Calculated properties

SrGe₃ (P6₃/mmc) | DFT (r2SCAN) | enthalpy of formation: -0.3 eV atom⁻¹
zinc telluride (P6₄22) | r2SCAN+rVV10 with independent particles and r2SCAN+rVV10's gap, where absorption reaches 1 per μm | E(α = 1 μm⁻¹): 1.47 eV
BaSi₆ON₈ (Imm2) | DFT (r2SCAN) | theoretical Eg: 4.8 eV
LiBeGe2P (P3m1) | DFT (r2SCAN) | mean atomic volume: 16 Å^3/atom
CrB-type calcium monosilicide (Cmcm) | DFT (r2SCAN) | electrical resistivity of a square nanowire 8 nm wide at 300 K (r2SCAN): 42.2 micro-ohm cm
LiPbLaSe₃ (Imm2) | r2SCAN+rVV10 | ρ_calc: 6.02 g/cm³ | energy relative to competing phases: 41 meV per atom | cohesive energy Ec: 4.36 eV atom⁻¹
ThBi2 (P4/nmm) | DFT (PBEsol) | logarithmic average phonon frequency ω_log: 8.8 meV | electron–phonon coupling constant times mean square phonon energy: 28 meV²
LuIn₆P₇S₂₈ (I4̄) | r2SCAN+rVV10 | e33,max: 0.33 C m⁻² | maximum longitudinal piezoelectric strain coefficient: 16.6 pC/N | maximum piezoelectric voltage constant g33: 186.8 mV m/N | maximum shear piezoelectric coefficient: 56.9 pC/N | hydrostatic piezoelectric coefficient dh: 0.0 pC/N | maximum effective transverse piezoelectric coefficient e31,f: 0.53 C m⁻²